Simulation summary

Q: What does MACE-MPA-0 (machine-learned potential) give for Cr2MnB2 [P4/mbm] (remark: not the ground state)?
A: The min. optical phonon freq. at Γ (imag. as negative) is 161.6 cm^-1.

Task: estimate the optB88-vdW result for MoSTe [R3m] ((0001) plane strained biaxially by -0.8%).
Answer: min. optical phonon freq. at Γ (imag. as negative) 157.0 cm^-1

Q: What does SevenNet-0 (machine-learned potential) give for TiBiAl2O6 [R3]?
A: The min. optical phonon freq. at Γ (imag. as negative) is 122.6 cm^-1.

Q: What does DFT (PBE) give for zinc indium selenide [I-4] ((001) plane strained biaxially by -2%)?
A: The min. optical phonon freq. at Γ (imag. as negative) is 64.35 cm^-1.

Q: What does CHGNet 0.3.0 (machine-learned potential) give for Ba2FeNbO6 [P4/mmm]?
A: The min. optical phonon freq. at Γ (imag. as negative) is -142.0 cm^-1.

Q: What does DFT (PBEsol) give for β-tin(IV) nitride?
A: The min. optical phonon freq. at Γ (imag. as negative) is 34.43 cm^-1.

Q: What does DFT-LDA give for Zn4SO7 [F-43m]?
A: The min. optical phonon freq. at Γ (imag. as negative) is -46.43 cm^-1.

Task: estimate the PET-OMAD-S (machine-learned potential) result for Si3Ge2Sn [Imm2].
Answer: min. optical phonon freq. at Γ (imag. as negative) 62.78 cm^-1

Q: What does DFT (PBEsol) give for zinc chromite [Fd-3m] (remark: not the ground state)?
A: The min. optical phonon freq. at Γ (imag. as negative) is 175.1 cm^-1.

Task: estimate the DFT (PBEsol) result for zinc-blende cadmium(II) sulfide [F-43m] (uniaxially strained by +1% along [001]).
Answer: min. optical phonon freq. at Γ (imag. as negative) 233.0 cm^-1

Task: estimate the PET-MAD-S 1.6+D3(BJ) (machine-learned potential) result for B6Sb [R-3m].
Answer: min. optical phonon freq. at Γ (imag. as negative) 179.3 cm^-1

Q: What does DFT (PBEsol) give for B2 PdAl ((110) plane strained biaxially by +0.5%)?
A: The min. optical phonon freq. at Γ (imag. as negative) is 230.4 cm^-1.